Computed values

- Al₄CON₂ [I4̄2m], (110) surface, Al₂N₂ termination above Al₂CO, from the bulk band edges: HSE06 electron affinity χ 2.76 eV
- RbInGe2Br8 [P-1]: r2SCAN+rVV10 atomic volume 33.5 Å^3/atom
- rock-salt YN [Fm3̄m], (100) surface, YN termination above YN: r2SCAN surface energy 1.13 J/m²
- SrNiSn₃ [I4mm], (001) surface, Sr termination above Sn and, on the other side, Ni termination above 2 Sn: r2SCAN mean E_surf 0.79 J/m², half the trace of the mean surface stress tensor (tensile positive) -0.4 N/m
- LiTaO₃ [Pnma], gadolinium dopant on a lithium site: r2SCAN with HSE06 band edges (remark: further charges may be stable) unpaired electron count excluding 4f shells at charge +2 0.00, unpaired electron count excluding 4f shells at charge +1 1
- Al2S3 [I41/amd], Al on S's site, site 16h at 0 0.02 0.41: r2SCAN with HSE06 band edges (remark: further charges may be stable) ZPL for capture of a valence-band hole (initial charge state +1) 1.49 eV, Franck-Condon shift d_FC for capture of a hole by a center of charge +1 0.49 eV, average phonon energy for hole capture in charge state +1 42 meV, classical barrier for nonradiative hole capture in charge state +1 0.51 eV, emission peak energy for radiative hole capture in charge state +1 1.00 eV, photoluminescence linewidth at room temperature for recombination of a valence-band hole with the defect in charge state +1 0.41 eV
- AgBi4F13 [I-4], Zr on Bi's site: HSE06 (+1/-1) transition level above the valence band 4.28 eV, (+1/-1) transition level below the conduction band 1.38 eV
- FeCo₃Al₂ [P4/mmm], (100) surface, FeAl₂ termination above 3 Co: r2SCAN E_vac − E_F 3.77 eV
- spinel ZnGa2O4 [Fd-3m], neutral Zn vacancy, Zn-rich: r2SCAN unrelaxed formation energy E_f 7.72 eV, change in total magnetic moment 2 Bohr magnetons
- hexagonal YInO₃ [P6₃cm], magnesium dopant on an indium site: HSE06 (+2/+1) double donor level above the valence band 0.21 eV, (+2/+1) double donor level below the conduction band 3.38 eV, (+1/-1) transition level above the valence band 0.98 eV, (+1/-1) transition level below the conduction band 2.61 eV
- Sr₆Bi₂PN [P2₁/c], (101̄) surface, Sr termination above Sr and Sr, from the bulk band edges: HSE06 ionisation energy 2.40 eV
- NbCl₄ [C2/m], (201̄) surface, 3 Cl termination above Cl, from the bulk band edges: r2SCAN+rVV10 electron affinity χ 5.48 eV